Simulation summary

Compound	Case	Method	Remark	Tensile stress at 18% strain [GPa]
lead substituted into the Σ9 (221)[1-10] symmetric tilt grain boundary of fcc copper	areal density of 1 Pb per 0.39 nm² of interface, extension normal to the interface at 0 K, in-plane cell vectors frozen, 80-site bicrystal, minimum width 5.1 Å, interfaces 12 Å apart, strain relative to the Pb-free bicrystal length, tensile stress positive	DFT (r2SCAN)	not fully relaxed; a rearranged structure's, as it has already given way in part	7.5